Computed values

When Sc3InN4 (Cmmm) (+1% [001] uniaxial strain) is calculated with revPBE, the hole eff. mass (directional harmonic avg.) is 0.419 m0.

We ran GGA-PBE on a sheet of GeSnI4 (+1.5% biaxial strain in its plane) (remark: doubtful) and found that its hole eff. mass (directional harmonic avg.) is 0.933 m0.

We ran r²SCAN on LaTaO4 (P-4m2) and found that its hole eff. mass (directional harmonic avg.) is 3.621 m0.

When NaLaHfZrO6 (F-43m) (constrained to the NaLaHfTiO6 lattice) is calculated with GGA-PBE (remark: doubtful), the hole eff. mass (directional harmonic avg.) is 1.431 m0.

When ZrGeSi2O8 (P3m1) is calculated with GGA-PBE, the hole eff. mass (directional harmonic avg.) is 1.864 m0.

We ran r²SCAN on SnPbS4 (P3m1) and found that its hole eff. mass (directional harmonic avg.) is 1.497 m0.

When LaScHf2O7 (C2) (-0.8% [010] uniaxial strain) is calculated with GGA-PBEsol, the hole eff. mass (directional harmonic avg.) is 1.652 m0, the strain-induced change in total energy is 0.143 meV per atom and the uniaxial normal stress (compression negative) is -0.139 GPa.

When PbMgF4 (Pmn21) is calculated with GGA-PBE (remark: doubtful), the hole eff. mass (directional harmonic avg.) is 2.916 m0.

When ScInAl2N4 (I-4) is calculated with optB88-vdW (remark: doubtful), the hole eff. mass (directional harmonic avg.) is 1.567 m0.

We ran WC on AlGa3P4 (P-43m) (biaxially strained by -1.2% in the (001) plane) and found that its hole eff. mass (directional harmonic avg.) is 0.244 m0.

We ran GLLB-SC on SrMgF4 (P4/nmm) (remark: doubtful) and found that its hole eff. mass (directional harmonic avg.) is 1.623 m0.

When Ruddlesden–Popper Sr3Ti2O7 is calculated with LAK, the hole eff. mass (directional harmonic avg.) is 1.441 m0.

When cubic Li3Bi (Fm-3m) (+2.4% biaxial strain in the (001) plane) is calculated with GGA-PBE (remark: doubtful: the gap is so narrow that the bands may be inverted), the hole eff. mass (directional harmonic avg.) is 0.164 m0.

We ran PBEsol+U on HfSi3O8 (C2) (constrained to the GeSi3O8 lattice) (remark: doubtful) and found that its hole eff. mass (directional harmonic avg.) is 3.008 m0.

We ran GGA-PBEsol on layered LiCoO2 and found that its hole eff. mass (directional harmonic avg.) is 4.128 m0.

We ran PBE+D3 on Ge2SiN4 (R3m) (biaxially strained by +0.75% in the (0001) plane) and found that its hole eff. mass (directional harmonic avg.) is 0.710 m0.

When triclinic CaGe2O5 (+3% [010] uniaxial strain) is calculated with revPBE+D3(BJ) (remark: doubtful), the hole eff. mass (directional harmonic avg.) is 2.992 m0.

We ran r²SCAN on CaZrO2S (P4/mmm) (remark: doubtful) and found that its hole eff. mass (directional harmonic avg.) is 1.657 m0.

We ran rSCAN on lonsdaleite (C) (at 2 GPa) and found that its hole eff. mass (directional harmonic avg.) is 0.421 m0. Measurements on C (diamond, Fd-3m) at ambient pressure find a hole mass of 0.75 m_e (300 K, density-of-states).

When Sn2PtS6 (P-3m1) is calculated with LDA (VWN), the hole eff. mass (directional harmonic avg.) is 1.766 m0.

When In2Al3N5 (R-3m) (biaxially strained by +2.4% in the (0001) plane) is calculated with GGA-PBE, the hole eff. mass (directional harmonic avg.) is 0.814 m0, the strain-induced change in total energy is 17.49 meV per atom and the ⟨σ∥⟩ (tension positive) is 11.10 GPa.

When HfSn3S8 (C2/m) (+1% biaxial strain in the (100) plane) is calculated with PBE+D3(BJ), the hole eff. mass (directional harmonic avg.) is 0.508 m0, the strain-induced change in total energy is 1.933 meV per atom and the ⟨σ∥⟩ (tension positive) is 1.412 GPa.

We ran GGA-PBE on Sr2SnTiO6 (Fm-3m) and found that its hole eff. mass (directional harmonic avg.) is 1.146 m0.

We ran PBEsol+U on NiWO4 (P2/c) (remark: doubtful) and found that its hole eff. mass (directional harmonic avg.) is 1.648 m0.